When Ba$_{3}$NiC$_{3}$N$_{3}$ (P6$_{3}$/m) is calculated with r2SCAN meta-GGA, the wavelength of the dip in reflectivity is 390 nm and the reflectivity at the dip wavelength is 10 %.

When SnBa$_{2}$SbO$_{6}$ (Fm$\bar{3}$m) is calculated with r2SCAN meta-GGA, the average atomic basin volume of barium from Bader analysis is 22.3 Å³, the average atomic basin volume of tin from Bader analysis is 10.6 Å³, the average atomic basin volume of antimony from Bader analysis is 10.6 Å³ and the average atomic basin volume of oxygen from Bader analysis is 13.5 Å³.

When SrMn(BO3)2 (R-3) is calculated with HSE06 hybrid DFT, the theoretical electronic band gap is 3.70 eV.

When AgYBaTeSe$_{2}$ (Cmcm) is calculated with r²SCAN+rVV10, the number of electrons in occupied 4d states per Ag atom is 9.8, the band center ε_4d − E$_{VBM}$ of occupied Ag states is -4.35 eV, the number of electrons in occupied 5p states per Ba atom is 6.0, the band center ε_5p − E$_{VBM}$ of occupied Ba states is -13.39 eV, the number of electrons in occupied 4d states per Y atom is 1.8 and the number of electrons in occupied 5s states per Te atom is 1.8.